Cr23C6-type Fe23B6 [Fm-3m], (111) surface by DFT-r2SCAN → surface energy σ 2.40 J/m2
Y2Sc3Se5 [R-3m, #166] by phonons alone in r2SCAN, at 300 K → r2SCAN electron mean free path at room temperature 2.0 nm
LuCl [P-6m2, #187] by DFT-r2SCAN → net magnetic moment μ 0.00 μ_B/atom
Ti4VB2S2 [Cmce, #64] by DFT-PBEsol → net magnetic moment μ 0.00 μ_B/atom